First-principles data

ClI5In2KLa [P1, triclinic] by HSE06 hybrid DFT => E_f -1.39 eV/atom
RbRhS2 [R-3m] by r2SCAN meta-GGA => E_f -0.91 eV/atom
ordered Ag2Si0.5Ge0.5Te3 [Cm, monoclinic] by DFT-LDA (remark: doubtful: it includes the strain energy of another functional's geometry) => E_f 0.02 eV/atom
Ca2Zn3 [Immm, orthorhombic] by DFT-LDA => E_f -0.26 eV/atom
Au5GeIn [P4/mmm, tetragonal] by WC (remark: doubtful: it includes the strain energy of another functional's geometry) => E_f 0.00 eV/atom
LuSeH [P-6m2] by DFT-LDA => E_f -1.51 eV/atom
Al3Co2Nb3 [P-62m, hexagonal] by PET-OMat-S (machine-learned potential) => E_f -0.27 eV/atom
S5SeSnTi2 [Cm, monoclinic] by r2SCAN+rVV10 => E_f -1.19 eV/atom
Ta2Nb2Co4SiGe3 [I-42m] by r2SCAN meta-GGA => E_f -0.54 eV/atom
AlGeZr4 [I422, tetragonal] by r2SCAN meta-GGA => E_f -0.61 eV/atom
ordered InP0.25As0.75 [Amm2, orthorhombic] by DFT (PBEsol) => E_f -0.19 eV/atom
AsBa2Cl2SbSr2 [P2/m, monoclinic] by r2SCAN meta-GGA => E_f -1.90 eV/atom